Calculations on ScZrNi₂ intermetallic (P4/mmm) (cell parameters taken from ScZrRu₂) with GGA-PBEsol yield a ρ_0λ within the basal plane of 7.798 10⁻¹⁶ Ω m² and a ρ × λ parallel to the c axis of 7.829 10⁻¹⁶ Ω m².